DFT results

formula  symmetry  functional  volume-specific absorption cross-section σ_abs/V of a small sphere in H₂O (400–700 nm) [μm²/μm³]  volume-specific absorption cross-section σ_abs/V of a small sphere in H₂O (700–1350 nm) [μm²/μm³]
CaNb4O6  P4/mmm, No. 123  r²SCAN  17  6.7